First-principles data

molybdenum disilicide (MoSi2) in I4/mmm, tetragonal, random substitution of silicon by molybdenum, defect site fraction 3.2/100 overall, 5% on Si sites, spin-polarized with FM initial guess; PBEsol (remark: relaxed without spin); mean size of an atom's magnetic moment 0.00 μB; largest size of an atom's magnetic moment 0.00 μB
Ni3Al in Pm-3m, randomly placed interstitial O atoms, 12.0 per 100 lattice sites, begun with parallel moments; LDA on PBEsol geometries (remark: any ferromagnetism of this host is weak, and may not be real); mean size of an atom's magnetic moment 0.02 μB; largest size of an atom's magnetic moment 0.26 μB